{"formula": "Cs2RbAg2F7", "sg": "I4/mmm", "xc": "r2SCAN", "average net Bader charge per Cs atom [e]": 0.91, "average net Bader charge per Rb atom [e]": 0.91, "average net Bader charge per Ag atom [e]": 1.20, "average net Bader charge per F atom [e]": -0.73}
{"formula": "CoPtF6", "sg": "R-3", "xc": "r²SCAN+U", "magnitude of the Co spin magnetic moment with spin-orbit coupling [μ_B]": 2.64, "net μ_spin (SOC) [μB per formula unit]": 2.99}